Formula; Symmetry; System; Method; Remark; Result
CdMgS2; P3m1; -; HSE06@PBE; -; calculated energy gap 2.97 eV
ThAu2; P6/mmm; -; DFT-r2SCAN; -; mean density of states in a window of roughly ±0.4 eV centred on E_F 0.628 states/eV per atom
CoNiGeSi3; R3m; (11-20) surface plane, 7.7 Å film; DFT-PBE; -; "mean NN distance 2.341 Å; film thickness (nucleus to nucleus) 6.201 Å; minimum atomic pair distance r_min 2.310 Å"
Co2Ni2GeSi3; Pm; -; DFT-r2SCAN; doubtful: it includes the strain energy of another functional's geometry; ΔH_mix relative to Ni4GeSi3 (Pm) and Co4GeSi3 (Pm) -8.723 meV/atom